DFT results

Li4NH (lithium nitride hydride) [I4_1/a]; GGA-PBE; shear modulus 17.4 GPa; Young's modulus 46 GPa
Br6 K2 Li1 Sc1 [Fm-3m]; r2SCAN+rVV10; shear modulus 13 GPa; Young's modulus 34 GPa
Au1 Ge1 Sc1 [P-62m]; r²SCAN; shear modulus 56 GPa; Young's modulus 144 GPa
Cu1 Lu2 P1 S2 [C2/m]; r²SCAN; shear modulus 50 GPa; Young's modulus 123 GPa
Au1 Cu4 Sc1 [P6_3mc]; r²SCAN; shear modulus 54 GPa; Young's modulus 144 GPa
B1 Ru1 Zr1 [P-62m]; r²SCAN; shear modulus 151 GPa; Young's modulus 373 GPa
Al1 Pd1 Sc1 [Pnma]; r²SCAN; shear modulus 30.8 GPa; Young's modulus 85 GPa
L10 MnGa [P4/mmm]; r²SCAN; shear modulus 69 GPa; Young's modulus 168 GPa
Au1 Hf1 Pd1 [P4/nmm]; r²SCAN; shear modulus 65 GPa; Young's modulus 174 GPa
Hf2 S1 Se1 Si2 [P4/nmm]; r²SCAN; shear modulus 73 GPa; Young's modulus 180 GPa
YCu2 [Imma]; GGA-PBE; shear modulus 21.5 GPa; Young's modulus 59 GPa
EuNi2B2C [I4/mmm]; GGA-PBE; shear modulus 69 GPa; Young's modulus 182 GPa
Fe2 O6 U1 [P-31m]; r2SCAN+U; shear modulus 81 GPa; Young's modulus 213 GPa
Br1 N2 Sn1 Th2 [P4/nmm], spin polarisation off; r²SCAN; shear modulus 29 GPa; Young's modulus 72 GPa
Ac1 Np1 O4 [P2_1/c]; r²SCAN; shear modulus 57 GPa; Young's modulus 147 GPa
C3 Fe17 Y2 [R-3m]; r²SCAN; shear modulus 82 GPa; Young's modulus 209 GPa